At the r²SCAN level, an In atom (bonded to 5 O; 3.16 Å from the defect) at an O vacancy holding one H (charge +1; as H on metal; the missing O was bonded to 1 In and 2 Zn; nearest metals Zn at 1.9 Å, In at 2.0 Å, Zn at 2.0 Å, In at 3.2 Å and Zn at 3.3 Å) in amorphous In-Zn oxide (In:Zn = 1:2) (remark: not checked against measurements; a learned potential made the glass; without the cell's charged background, about 0.2 eV higher per unit of positive charge; with the core hole its sign may differ) shows an In 1s BE shift (initial state only) vs. mean In BE of the defect-free film of 0.26 eV and a change in the atom's initial-state In 1s binding energy on introducing the defect of 0.01 eV.

According to HSE06-D3(BJ)//r2SCAN+rVV10, the ligand transfer F* + SiHCl(CH3)2 → Cl* + SiHF(CH3)2, which hands Cl to a top Al atom (originally bonded to 2 O and 2 F) on amorphous Al2O3 with 7.2 F/nm² (1.11 nm² supercell) (remark: not checked against measurements; one patch of a glass that a learned potential made; the surface is metastable, as it has a lower form) has an adsorption energy of the unreacted molecule (negative = exothermic) of -0.96 eV, a ΔE_r from isolated reactants to desorbed products of -0.17 eV, a ΔE from separated reactants to adsorbed products, prior to desorption of -0.62 eV and a desorption energy (E_des) of the gas-phase product of 0.44 eV.

At the r2SCAN+rVV10 level, the reaction Si-C + NH3 → Si-NH2 + H-C of one molecule with one Si-C bond in amorphous silicon oxycarbide with 9% C and no H (modelled as Si42C10O64) (at one 1.89 Å bond picked as typical, with the attacked Si bonded to 2 O and 2 C, and the leaving C to 4 Si at angles of 84°, 103° and 112° to the bond) (remark: barely checked against measurements; the glass is a bond-switching model; other bonds change too; probably about 0.2 eV too low, to judge by coupled cluster on molecules; includes the molecule's move from another atom, where it may react more easily) shows an energy barrier relative to the most stable pre-reaction complex at the bond of 3.04 eV.

At the r²SCAN level, a Ni interstitial defect adjacent to a substitutional C atom (Ni_i–C_Si) in Si (silicon) (defect charge of 0) (remark: such values missed their lab check; one k-point can split like atoms by about 0.3 eV; the frozen core may make Si's shifts 10 to 20% too large) shows an initial-state Si 2p BE shift vs. pristine bulk (one atom, 1.4 Å from defect center) of 0.66 eV, an initial-state Si 2p BE shift vs. pristine bulk (one atom, 1.9 Å from defect center) of 0.74 eV, an initial-state Si 2p BE shift vs. the perfect crystal (avg. of 2 atoms, 2.7 Å from defect center) of 0.08 eV, an initial-state Si 2p BE shift vs. the perfect crystal (avg. of 2 atoms, 3.1 Å from defect center) of 0.11 eV, an initial-state Si 2p BE shift vs. the perfect crystal (avg. of 2 atoms, 3.2 Å from defect center) of 0.58 eV and an initial-state Si 2p BE shift vs. the perfect crystal (avg. of 2 atoms, 3.3 Å from defect center) of 0.04 eV.

According to HSE06, an O vacancy that has trapped two H in amorphous In–Ga–Zn oxide of composition In:Ga:Zn = 10:1:1 (remark: a learned potential made the glass; not checked against measurements; in r2SCAN it would probably ionise first at some sites) has a spread (1σ) over sites in the smallest single-hop diffusion barrier of H among the cations, charge state 0 of 0.30 eV.

According to r2SCAN + Boltzmann transport with a constant relaxation time, P7Ru12Sc2 [P-6, no. 174] (at the r2SCAN equilibrium geometry) (remark: this method missed its lab check on Hall coefficients for a constant mean free path; so anisotropic that a polycrystal's value can lie far from the mean) has a normal Hall coefficient at 295 K (low field along a, negative for n-type conduction) of 0.010 ×10⁻¹⁰ m³/C, a normal Hall coefficient at 295 K in a weak magnetic field parallel to c (negative for n-type conduction) of 4.29 ×10⁻¹⁰ m³/C and a low-field ordinary Hall constant at 295 K, averaged over field directions (positive if hole-like) of 1.44 ×10⁻¹⁰ m³/C.

At the r2SCAN+rVV10 level, polar orthorhombic HfO2 (space group 29) with cation-site Gd at 6.25% and compensating O vacancies on 1.56% of the O sublattice ((111) thin film under 0% biaxial strain, one quasirandom Hf30Gd2O63 supercell) (remark: not checked against measurements) shows an a-axis length of 5.246 Å, a lattice constant b of 5.038 Å and a unit-cell dimension along the c axis of 5.082 Å.

At the r2SCAN ΔSCF on r2SCAN+rVV10 geometries level, an N atom (bonded to 2 C and Si, and to Si of the surface) of intact adsorbed SiMe2(NMe2)2 on dehydrated amorphous SiO2 with strained, exposed Si sites and 1.4 free OH/nm² (θ = 0.69 nm⁻²) (remark: not checked against measurements; one small patch, and a learned potential made the glass; the surface is metastable, as it has a lower form) shows a N 1s BE shift referenced to N attached to 2 C and one Si in BDMADMS vapor of 2.41 eV, a N 1s BE shift (initial-state only, vs. N bound to 2 C and Si in (Me2N)2SiMe2 gas) of 3.46 eV and a core-hole screening component of the N 1s XPS chemical shift (relative to N with 2 C and one Si as bonded neighbors in SiMe2(NMe2)2 vapor) of -1.05 eV.